DFT results

r²SCAN gives Sc2AgZn (Pmma) (+1.5% biaxial strain in the (001) plane) (remark: doubtful) a shortest Zn–neighbor distance in the first coordination shell of 2.865 angstrom and a longest center-to-vertex distance in the Zn coordination polyhedron of 3.420 angstrom.
HSE predicts that ordered PbCd0.5Zn0.5Se2 (Pm) has a shortest Zn–neighbor distance in the first coordination shell of 2.487 angstrom and a longest center-to-vertex distance in the Zn coordination polyhedron of 2.521 angstrom.
r²SCAN predicts that Cd3Hg2ZnTe6 (Cm) has a shortest Zn–neighbor distance in the first coordination shell of 2.658 angstrom and a longest center-to-vertex distance in the Zn coordination polyhedron of 2.709 angstrom.
r²SCAN gives ordered Cd0.25Hg0.25Zn0.5Se0.125S0.875 (Pm) a shortest Zn–neighbor distance in the first coordination shell of 2.313 angstrom and a longest center-to-vertex distance in the Zn coordination polyhedron of 2.492 angstrom.
r2SCAN+rVV10 predicts that MgZn2Cl6 (C2/m) has a shortest Zn–neighbor distance in the first coordination shell of 2.447 angstrom and a longest center-to-vertex distance in the Zn coordination polyhedron of 2.463 angstrom.
r²SCAN predicts that LaYAg3Zn (Cm) has a shortest Zn–neighbor distance in the first coordination shell of 2.647 angstrom and a longest center-to-vertex distance in the Zn coordination polyhedron of 2.826 angstrom.